Computed values

Q: What does r2SCAN+rVV10 with HSE06 band edges give for Ba on In's site in zinc-blende InSb [F-43m] (in the growth that favours it most, with chemical potentials relative to the elements of -2.48 eV for Ba and -0.3 eV for In) (remark: an unsure finite-size correction; not converged with the cell's size; not checked against measurements)?
A: The formation energy with Fermi level at valence band top (charge +1) is 2.12 eV, the formation energy with Fermi level at valence band top (charge -1) is 3.33 eV and the formation energy with Fermi level in mid gap is 2.30 eV.

Task: estimate the r2SCAN+rVV10 with HSE06 band edges result for the C_Sb defect in ordered AlSb0.75As0.25 [P-43m, cubic] (ordered alloy, under the most favorable growth conditions for the defect, Δμ_C = 0 eV and Δμ_Sb = -0.09 eV relative to the elemental phases) (remark: not checked against measurements).
Answer: formation energy with Fermi level at valence band top (charge -1) 2.20 eV and formation energy with Fermi level in mid gap 1.49 eV

Q: What does r2SCAN+rVV10 with HSE06 band edges give for the Ca_Mo defect in rhombohedral MoS2 (dopant-favourable growth limit, (Δμ_Ca, Δμ_Mo) = (-4.95, -2.97) eV with respect to the elements) (remark: an unsure finite-size correction; not checked against measurements)?
A: The formation energy with Fermi level at valence band top (charge -3) is 7.43 eV and the formation energy with Fermi level at valence band top (charge -4) is 9.24 eV.

Q: What does r2SCAN+rVV10 with HSE06 band edges give for interstitial Mo in rhombohedral Bi2Te3 [R-3m] (in the growth that favours it most, with chemical potentials relative to the elements of -0.08 eV for Mo) (remark: a lower state may be missing; the defect may not keep this charge in a larger cell; not checked against measurements)?
A: The formation energy with Fermi level at valence band top (charge +4) is 0.70 eV.

Q: What does r2SCAN+rVV10 with HSE06 band edges give for As on Zn's site in MgZnSe2 [P-4m2] (an ordered alloy, in the growth that favours it most, with chemical potentials relative to the elements of 0 eV for As and -1.43 eV for Zn) (remark: an unsure finite-size correction; not checked against measurements)?
A: The formation energy with Fermi level at valence band top (charge -3) is 10.74 eV.

Q: What does r2SCAN+rVV10 with HSE06 band edges give for the Ge_Te defect in Bi3 Sb1 Te6 [R-3m, rhombohedral] (ordered alloy, 6c site, CN = 3 (Bi), mean bond 3.07 Å, Ge at 0 eV and Te at -0.22 eV relative to their elemental phases, under the growth that favours the defect most) (remark: not checked against measurements)?
A: The formation energy with Fermi level at valence band top (charge +4) is 1.22 eV, the formation energy with Fermi level at valence band top (charge +3) is 1.71 eV, the formation energy with Fermi level at valence band top (charge +2) is 1.65 eV, the formation energy with Fermi level at valence band top (charge +1) is 2.12 eV, the formation energy with Fermi level at valence band top (charge 0) is 1.92 eV and the formation energy with Fermi level at valence band top (charge -2) is 2.18 eV.

Task: estimate the r2SCAN with HSE06 band edges result for Fe on Ta's site in ferroelectric LiTaO3 [R3c] (in the growth that favours it most, with chemical potentials relative to the elements of -2.65 eV for Fe and -8.51 eV for Ta) (remark: not checked against measurements).
Answer: formation energy with Fermi level at valence band top (charge -3) 10.88 eV and formation energy with Fermi level in mid gap 1.01 eV

Q: What does r2SCAN with HSE06 band edges give for the Ag_i defect in zircon (ZrSiO4) (dopant-favourable growth limit, μ_Ag − μ_Ag(elemental) = 0 eV) (remark: a lower state may be missing; an unsure finite-size correction; not checked against measurements)?
A: The formation energy with Fermi level at valence band top (charge +3) is -0.32 eV.